Computed values

formula & space group & theory & remark & result \\
\hline
ordered Mg$_{0.8}$Zn$_{0.2}$S & R3m, rhombohedral & DFT (PBEsol) & - & c$_{13}$ 40.53 GPa; c$_{33}$ 104.2 GPa; c$_{44}$ 16.40 GPa; ν$_H$ 0.351; polycrystalline longitudinal sound velocity 5.979 km/s; polycrystalline transverse sound velocity 2.862 km/s \\
Ga$_4$C$_2$SSe & I$\bar{4}$, tetragonal & DFT (PBEsol) & - & c$_{13}$ 81.25 GPa; c$_{33}$ 160.5 GPa; c$_{44}$ 85.75 GPa; polycrystalline longitudinal sound velocity 6.020 km/s; polycrystalline transverse sound velocity 3.455 km/s; elastic-constant Debye temperature T$_D$ 451.2 K \\
Sc2NbZn & P4/mmm & hybrid DFT (HSE06) & - & c$_{13}$ 72.71 GPa; c$_{33}$ 130.7 GPa; c$_{44}$ 85.88 GPa; ν$_H$ 0.241; polycrystalline longitudinal sound velocity 5.670 km/s; polycrystalline transverse sound velocity 3.313 km/s \\
NaAsCO & R$\bar{3}$, rhombohedral & DFT (PBEsol) & - & c$_{13}$ 29.64 GPa; c$_{33}$ 70.11 GPa; c$_{44}$ 9.63 GPa; ν$_H$ 0.370; polycrystalline longitudinal sound velocity 3.771 km/s; polycrystalline transverse sound velocity 1.710 km/s \\
YTlSTe & R3m, rhombohedral & DFT (PBEsol) & - & c$_{13}$ 23.10 GPa; c$_{33}$ 53.23 GPa; c$_{44}$ 15.52 GPa; ν$_H$ 0.287; polycrystalline longitudinal sound velocity 3.046 km/s; polycrystalline transverse sound velocity 1.664 km/s \\
GaAl$_2$B$_2$N$_5$ & R3m, rhombohedral & DFT (PBEsol) & - & c$_{13}$ 96.66 GPa; c$_{33}$ 617.0 GPa; c$_{44}$ 108.4 GPa; ν$_H$ 0.288; estimated Vickers hardness (empirical correlation) 17.66 GPa; polycrystalline longitudinal sound velocity 9.828 km/s \\
ordered ZnS$_{0.8}$Te$_{0.2}$ & I$\bar{4}$m2, tetragonal & rev-vdW-DF2 & - & c$_{13}$ 53.40 GPa; c$_{33}$ 85.90 GPa; c$_{44}$ 37.11 GPa; ν$_H$ 0.311; polycrystalline longitudinal sound velocity 4.819 km/s; polycrystalline transverse sound velocity 2.523 km/s \\
CdBeSSe & P3m1, trigonal & DFT (PBEsol) & - & c$_{13}$ 43.76 GPa; c$_{33}$ 157.5 GPa; c$_{44}$ 16.68 GPa; ν$_H$ 0.339; polycrystalline longitudinal sound velocity 4.538 km/s; polycrystalline transverse sound velocity 2.239 km/s \\
CaAg$_2$SeTe & P3m1, trigonal & DFT (PBEsol) & - & c$_{13}$ 39.04 GPa; c$_{33}$ 81.27 GPa; c$_{44}$ 19.37 GPa; ν$_H$ 0.338; polycrystalline longitudinal sound velocity 3.587 km/s; polycrystalline transverse sound velocity 1.775 km/s \\
Mg$_4$S$_2$SeTe & R3m, rhombohedral & DFT (PBEsol) & - & c$_{13}$ 32.19 GPa; c$_{33}$ 80.64 GPa; c$_{44}$ 11.51 GPa; ν$_H$ 0.359; polycrystalline longitudinal sound velocity 4.787 km/s; polycrystalline transverse sound velocity 2.247 km/s \\
ordered Cs$_{1.5}$Na$_{1.5}$P & R$\bar{3}$m, rhombohedral & DFT (PBEsol) & - & c$_{13}$ 9.14 GPa; c$_{33}$ 26.67 GPa; c$_{44}$ 6.19 GPa; ν$_H$ 0.342; polycrystalline longitudinal sound velocity 2.509 km/s; polycrystalline transverse sound velocity 1.228 km/s \\
LiInGe$_2$O$_6$ & R3, rhombohedral & DFT (PBEsol) & - & c$_{13}$ 93.17 GPa; c$_{33}$ 271.4 GPa; c$_{44}$ 89.55 GPa; ν$_H$ 0.265; polycrystalline longitudinal sound velocity 6.980 km/s; polycrystalline transverse sound velocity 3.946 km/s \\
BaZnNiGa & R3m & DFT (PBEsol) & - & c$_{13}$ 24.12 GPa; c$_{33}$ 83.05 GPa; c$_{44}$ 4.49 GPa; free-carrier plasma energy averaged over all directions 4.226 eV; ω$_p$ (basal plane) 4.875 eV; c-axis Drude plasma frequency 2.458 eV \\
TiRhAl2 & P4/mmm & DFT (r2SCAN) & - & c$_{13}$ 124.1 GPa; c$_{33}$ 184.0 GPa; c$_{44}$ 123.7 GPa; ν$_H$ 0.266; polycrystalline longitudinal sound velocity 6.763 km/s; polycrystalline transverse sound velocity 3.819 km/s \\
BaSrS2O6 & R-3 & HISS & - & c$_{13}$ 44.37 GPa; c$_{33}$ 48.15 GPa; c$_{44}$ 19.21 GPa; ν$_H$ 0.360; polycrystalline longitudinal sound velocity 4.312 km/s; polycrystalline transverse sound velocity 2.018 km/s \\
Hg$_2$Be$_4$S$_3$Se$_3$ & P3m1, trigonal & DFT (PBEsol) & - & c$_{13}$ 45.47 GPa; c$_{33}$ 169.6 GPa; c$_{44}$ 32.63 GPa; ν$_H$ 0.289; polycrystalline longitudinal sound velocity 4.578 km/s; polycrystalline transverse sound velocity 2.494 km/s \\
ordered Li$_3$As$_{0.5}$Sb$_{0.5}$ & P$\bar{6}$m2, hexagonal & DFT (PBEsol) & - & c$_{13}$ 2.11 GPa; c$_{33}$ 85.38 GPa; c$_{44}$ 18.40 GPa; ν$_H$ 0.176; polycrystalline longitudinal sound velocity 4.926 km/s; polycrystalline transverse sound velocity 3.088 km/s \\
CrCo$_4$ & I4/m, tetragonal & DFT (PBEsol) & doubtful & c$_{13}$ 175.4 GPa; c$_{33}$ 345.1 GPa; c$_{44}$ 192.9 GPa; maximum spin magnetic moment on a single atom 1.067 Bohr magnetons; ν$_H$ 0.252; polycrystalline longitudinal sound velocity 6.595 km/s \\
MgAgCu$_2$ & P4/mmm, tetragonal & DFT (PBEsol) & - & c$_{13}$ 95.34 GPa; c$_{33}$ 135.3 GPa; c$_{44}$ 66.95 GPa; free-carrier plasma energy averaged over all directions 8.603 eV; ω$_p$ (basal plane) 8.721 eV; c-axis Drude plasma frequency 8.363 eV \\
MgGa$_2$As$_2$O$_7$ & R32, rhombohedral & DFT (PBEsol) & - & c$_{13}$ 16.91 GPa; c$_{33}$ 96.97 GPa; c$_{44}$ 1.20 GPa; ν$_H$ 0.411 \\
SrY$_2$P & R$\bar{3}$m, rhombohedral & DFT (PBEsol) & - & c$_{13}$ 15.79 GPa; c$_{33}$ 67.60 GPa; c$_{44}$ 7.85 GPa; free-carrier plasma energy averaged over all directions 2.509 eV; ω$_p$ (basal plane) 2.784 eV; c-axis Drude plasma frequency 1.839 eV \\
Rb$_4$CdP$_2$ & R$\bar{3}$m, rhombohedral & DFT (PBEsol) & - & c$_{13}$ 7.57 GPa; c$_{33}$ 36.84 GPa; c$_{44}$ 5.04 GPa; ν$_H$ 0.297; polycrystalline longitudinal sound velocity 2.855 km/s; polycrystalline transverse sound velocity 1.534 km/s \\
Be$_3$Zn$_3$Se$_5$Te & P3m1, trigonal & DFT (PBEsol) & - & c$_{13}$ 35.47 GPa; c$_{33}$ 150.6 GPa; c$_{44}$ 27.73 GPa; ν$_H$ 0.281; polycrystalline longitudinal sound velocity 4.715 km/s; polycrystalline transverse sound velocity 2.600 km/s \\
K$_2$ZrH$_6$ & P$\bar{6}$2m, hexagonal & WC & - & c$_{13}$ 11.47 GPa; c$_{33}$ 119.5 GPa; c$_{44}$ 17.68 GPa; ν$_H$ 0.239; polycrystalline longitudinal sound velocity 5.175 km/s; polycrystalline transverse sound velocity 3.032 km/s \\
Ga7P5As2 & R3m & DFT (PBEsol) & - & c$_{13}$ 37.66 GPa; c$_{33}$ 165.4 GPa; c$_{44}$ 44.27 GPa; ν$_H$ 0.242; estimated Vickers hardness (empirical correlation) 7.550 GPa; polycrystalline longitudinal sound velocity 5.699 km/s \\
TiNbC & R3m, rhombohedral & DFT (PBEsol) & - & c$_{13}$ 115.4 GPa; c$_{33}$ 273.9 GPa; c$_{44}$ 10.88 GPa; free-carrier plasma energy averaged over all directions 4.445 eV; ω$_p$ (basal plane) 4.273 eV; c-axis Drude plasma frequency 4.768 eV \\
MgLaCuP2 & P3m1 & DFT (PBEsol) & - & c$_{13}$ 54.73 GPa; c$_{33}$ 130.3 GPa; c$_{44}$ 41.45 GPa; ν$_H$ 0.270; polycrystalline longitudinal sound velocity 5.461 km/s; polycrystalline transverse sound velocity 3.066 km/s \\
Cd$_2$Fe$_3$Si & R$\bar{3}$m, rhombohedral & hybrid DFT (HSE06) & - & c$_{13}$ 44.37 GPa; c$_{33}$ 210.8 GPa; c$_{44}$ 62.42 GPa; maximum spin magnetic moment on a single atom 2.977 Bohr magnetons; ν$_H$ 0.233; polycrystalline longitudinal sound velocity 4.967 km/s \\
CuScSe$_2$ & P4/mmm, tetragonal & DFT (PBEsol) & - & c$_{13}$ 60.32 GPa; c$_{33}$ 163.2 GPa; c$_{44}$ 17.56 GPa; free-carrier plasma energy averaged over all directions 3.627 eV; ω$_p$ (basal plane) 3.734 eV; c-axis Drude plasma frequency 3.403 eV \\
BeZn$_4$Te$_5$ & R3m, rhombohedral & DFT (PBEsol) & - & c$_{13}$ 29.42 GPa; c$_{33}$ 100.8 GPa; c$_{44}$ 23.08 GPa; ν$_H$ 0.285; polycrystalline longitudinal sound velocity 3.924 km/s; polycrystalline transverse sound velocity 2.151 km/s \\
ordered Sr$_{0.8}$Ba$_{0.2}$S & I4/mmm, tetragonal & hybrid DFT (HSE06) & - & c$_{13}$ 19.45 GPa; c$_{33}$ 109.5 GPa; c$_{44}$ 25.31 GPa; ν$_H$ 0.235; polycrystalline longitudinal sound velocity 4.949 km/s; polycrystalline transverse sound velocity 2.913 km/s \\
SnZnS$_2$ & R3m, rhombohedral & rev-vdW-DF2 & - & c$_{13}$ 8.86 GPa; c$_{33}$ 28.47 GPa; c$_{44}$ 7.92 GPa; ν$_H$ 0.264 \\